Computed values

bare (0001)-oriented cobalt surface, surface Co atom (bonded to H and 9 Co; level with the adsorbate-free surface's top heavy atom; one of 2 alike) beside reacted B2H6 (split into B2H5 (on Co) and H (on Co)), at a coverage of 1.19/nm²
functional: r2SCAN ΔSCF on r2SCAN+rVV10 geometries
remark: its lab check passed, but had no case like this; its calibration, in a metal, may not carry over; other products may be lower; about the mean of a spin-split line
cobalt 2p3/2 electron binding energy below the Fermi level after calibration against a single experimental peak: 778.38 eV

(111)-oriented CoSi2 with a bare surface ending in the atomic planes Si, Co, Si, surface Co atom (bonded to 7 Si, and to C of the adsorbate; 0.3 Å below the adsorbate-free surface's top heavy atom) beside reacted Mo(CO)6 (split into C5MoO5 (on Co and Si) and CO (on Co)), at a coverage of 0.91/nm²
functional: PBEsol ΔSCF on r2SCAN+rVV10 geometries
remark: its lab check passed, but had no case like this; its calibration, in a metal, may not carry over; other products may be lower
cobalt 2p3/2 electron binding energy below the Fermi level after calibration against a single experimental peak: 779.09 eV